DFT results

Ni3Si in P63/mmc, Pt substituting for Ni, 1 in 18; PET-OMat-S (machine-learned potential); substitution energy: 0.2 eV
Nb2VCN2 in Pm, B substituting for C (site 1 of 2), 1 in 4; HSE06 hybrid DFT; substitution energy: 1.5 eV
tetragonal PdNiGe in P4/nmm, gold substitutional on nickel, 1 in 8; DFT (PBEsol); substitution energy: 1.6 eV
HfRhAs in Pnma, Ga substituting for As, 1 in 8; DFT-LDA (remark: doubtful: it includes the strain energy of another functional's geometry); substitution energy: 0.8 eV
Cu2Al3 in P-3m1, Li substituting for Cu, 1 in 12; DFT-LDA (remark: doubtful: it includes the strain energy of another functional's geometry); substitution energy: 0.5 eV
trigonal AuCu2InSn4 in P-3m1, platinum substitutional on copper, 1 in 8; r2SCAN meta-GGA; substitution energy: -1.3 eV
tetragonal In4BiTe3 in I4/mmm, iodine substitutional on tellurium (site 1 of 2), 1 in 12; r²SCAN+SOC (remark: doubtful: it includes the strain energy of another functional's geometry); substitution energy: 0.0 eV
orthorhombic Ba2CuO3 in Immm, platinum substitutional on copper, 1 in 5; r2SCAN meta-GGA; substitution energy: -0.3 eV
rhombohedral RuNi3Si4 in R3, germanium substitutional on silicon (next to 6 Ni, 1 Ru and 6 Si), 1 in 16; r2SCAN meta-GGA; substitution energy: 0.7 eV
monoclinic Mg3Sc2SiO8 in Cm, bismuth substitutional on magnesium (site 1 of 3), 1 in 6; HSE06 hybrid DFT; substitution energy: 6.5 eV
Ruddlesden-Popper Ba2SnO4 in I4/mmm, arsenic substitutional on oxygen (next to 1 Sn), 1 in 20; r²SCAN+D3(BJ) (remark: doubtful: it includes the strain energy of another functional's geometry); substitution energy: 6.4 eV
trigonal ZrPtS2Se2 in P-3m1, bismuth substitutional on selenium, 1 in 8; DFT-LDA (remark: doubtful: it includes the strain energy of another functional's geometry); substitution energy: 0.9 eV
tetragonal ordered Sn0.1Ge0.3Si0.6 in I-4m2, boron substitutional on silicon (next to 2 Ge and 2 Si), 1 in 30; HSE06 hybrid DFT (remark: doubtful); substitution energy: 1.2 eV
HfPtGe in Pnma, Si substituting for Ge, 1 in 8; PET-OMat-S (machine-learned potential); substitution energy: -0.6 eV
monoclinic CdZn5Se4Te2 in Cm, gallium substitutional on zinc (site 5 of 5), 1 in 15; DFT (PBEsol) (remark: doubtful); substitution energy: 1.0 eV
Hf3TaN4 in Pmm2, Zr substituting for Hf (site 2 of 3), 1 in 12; r²SCAN+SOC; substitution energy: -0.1 eV